formula  symmetry  case  functional  remark  result
RhPtPd4  C2/m  -  PBEsol+DMFT  -  largest persistent d-electron local moment in the paramagnet 0.480 Bohr magnetons; maximum instantaneous local moment of a d shell 1.335 Bohr magnetons; effective mass enhancement 1.270
In6Ga2TeSe5S2  Cm  -  PBEsol+D3  -  calculated E_gap 0.2 eV
Ag2GaAl4  R-3m  Pb_Ag, sublattice concentration 1/8  rMS-RPBEl  -  DOS within ~0.4 eV of E_F 0.320 states/eV per atom
Pb3CdS4(100) surface  Imm2  t_film = 4.1 Å  DFT-HSE06  -  calculated E_gap 2.9 eV
Cu4ZnAl  C2/m  Ga_Zn, sublattice concentration 1/6  DFT-PBEsol  doubtful  DOS within ~0.4 eV of E_F 0.263 states/eV per atom
Sc3SnO(100) surface  P4/mbm  t_film = 12.3 Å  DFT-r2SCAN  -  E_vac − E_F 2.7 eV
MgHf2Ir3(101) surface  P4/mmm  t_film = 15.0 Å  HSEsol  -  E_vac − E_F 3.5 eV
LiCuAl2Se4  I-4  -  DFT-r2SCAN  -  cell length a 5.695 Å; c 10.98 Å